First-principles data

- KNbOBr4 (C2): r²SCAN+rVV10 theoretical density 4.10 g/cm3, energy above the convex hull of competing phases -19 meV atom⁻¹, E_coh 4.06 eV per atom
- AgHg4 (Im-3m): r2SCAN theoretical density 11.05 g/cm3, E_coh 0.88 eV per atom, density of states at the Fermi level 0.29 per eV per atom
- NiMnF6 (R-3): r²SCAN+U theoretical density 4.12 g/cm3, energy above the convex hull of competing phases -85 meV atom⁻¹
- Zr2Re12P7 (P-6): PBEsol theoretical density 14.51 g/cm3, density of states at the Fermi level 0.76 per eV per atom